Simulation summary

| Crystal | Case | Functional | Remark | NH binding energy (positive = bound) vs. the free radical, charge state +2 before and after [eV] | NH binding energy (positive = bound) vs. the free radical, charge state +1 before and after [eV] | NH binding energy (positive = bound) vs. the free radical, charge state 0 before and after [eV] | NH binding energy referenced to the free radical (EF at the valence band edge EV of amorphous HfO2, positive if favorable) [eV] | BE vs. free NH radical (mid-gap EF in a-HfO2, positive = bound) [eV] | NH binding energy Eb (vs. free radical, EF at the a-HfO2 CBM, positive = bound) [eV] |
|---|---|---|---|---|---|---|---|---|---|
| V_O+NH near the interface of amorphous HfO2 on amorphous SiO2 | 5.5 Å from interface 1 on the amorphous SiO2 side | HISS | one site in one model; not checked against measurements | 2.79 | 4.71 | 4.74 | 2.79 | 4.74 | 4.74 |